Simulation summary

According to GGA-PBEsol, a neutral Ga vacancy (next to 1 In, 1 P and 2 Sb) in In$_{3}$Ga$_{3}$P$_{4}$Sb$_{2}$ (P1) (calculated in a cell of 36 atoms) has a density of states N(E) averaged over approximately E$_{F}$ ± 0.4 eV of 0.248 states/eV per atom. According to HSE06, LaPd$_{4}$Ge$_{2}$ (P4$_{2}$/mnm) has a density of states N(E) averaged over approximately E$_{F}$ ± 0.4 eV of 0.422 states/eV per atom.